Computed values

In5Ga2P5As2 (space group Cm), gallium-site germanium (GeGa) (next to 4 P), 1 in 6 by r2SCAN+D3(BJ) → computed HOMO-LUMO gap 0.000 eV
RuAl2 (space group Fddd), Sr substituting for Ru, 1 in 8 by DFT (PBEsol) (remark: doubtful) → total magnetic moment per cell 0.179 μ_B, maximum local spin moment 0.015 μ_B
La4Zn3Bi8 (space group Fmm2), neutral zinc antisite on the bismuth site (ZnBi) (site 2 of 3), 30-atom cell by DFT (LDA) → computed HOMO-LUMO gap 0.000 eV
NbVO5 (space group Pnma), niobium-site tantalum (Ta_Nb), 1 in 4 by DFT (r2SCAN) → lattice parameter a 11.90 Å, length of lattice vector b 5.555 Å, c-axis lattice parameter 6.978 Å, average distance from the dopant site to its 6 nearest neighbors 1.971 Å, lattice volume change on a per-atom basis -0.069 %